r2SCAN meta-GGA predicts that an O atom (bonded to 2 In and 1 Ga; 3.77 Å from the defect) at interstitial H (charge +1; as a hydroxyl; nearest metals Ga at 2.4 Å, Zn at 2.5 Å, In at 2.7 Å, Ga at 2.8 Å and In at 3.1 Å) in amorphous InGaZnO4 (remark: not checked against measurements; a learned potential made the glass; without the cell's charged background, about 0.2 eV higher per unit of positive charge; with the core hole its sign may differ) has an initial-state O 1s core-level binding energy shift relative to the O average in the defect-free film of -0.14 eV and an initial-state chemical shift of the O 1s XPS binding energy from the same atom's defect-free value of 0.36 eV.